Calculated properties

Task: estimate the RPBE on rescaled rev-vdW-DF2 geometries result for inward migration of F at the PtSi(011) surface with Si termination (a, b, c labelled so that b < a < c, most weakly bound adatom of the F layer at 5.1 atoms per square nanometre (4 per cell), all other adatoms left adsorbed, from the lowest-energy site no deeper than 2.37 Å to the lowest-energy site between 2.37 and 4.73 Å deep) (remark: not checked against measurements).
Answer: overall barrier (without zero-point energy) 1.87 eV

Q: What does ωB97M-V//r2SCAN+rVV10 give for the ligand transfer F* + SiHCl(CH3)2 → Cl* + SiHF(CH3)2, which hands Cl to a top Cd atom (originally bonded to 7 F) on CdF$_{2}$(111) surface (surface area of 1.50 nm² per cell) (remark: r2SCAN+rVV10 missed its lab check on barriers; a more strongly bound state lies off this path)?
A: The overall barrier (largest rise from any state to a later one, desorption included) is 0.44 eV.

Task: estimate the r2SCAN+rVV10 result for the etch step *Sn + *OH + HBr(g) → *Sn-Br + H2O(g) (HBr turning OH into H2O; once the site has reacted with 1 HBr) on bare rutile SnO2(110) (1.29 nm² cell) (remark: not checked against measurements; a better way to the gas may need less; no saddle was found; sensitive to the slab's thickness).
Answer: overall barrier (largest rise from any state to a later one, desorption included) 2.22 eV

Q: What does r2SCAN+rVV10 give for the reaction O-AlMe2* + H2 → O-AlHMe* + CH4 (co-reactant's ligand exchange; following O-H* + AlMe3 → O-AlMe2* + CH4; the grafted Al is bonded to one O and one OH of the surface) on α-cristobalite SiO$_{2}$(101) surface with 4.9 single silanol groups/nm² (in-plane supercell area of 1.63 nm²) (remark: this method missed its lab check on barriers; includes a rearrangement after desorption)?
A: The overall barrier (largest rise from any state to a later one, desorption included) is 1.65 eV.